{"compound": "NbTaSi2", "space_group": "Pmm2", "system": "-3% uniaxial strain along [001]", "method": "DFT (PBE)", "DOS near EF (about ±0.2 eV) [states/eV per atom]": 0.398, "mean Fermi speed [10⁵ m/s]": 6.761, "energy difference ΔE with respect to the unstrained lattice [meV/atom]": 7.542, "uniaxial stress (tension positive) [GPa]": -4.937}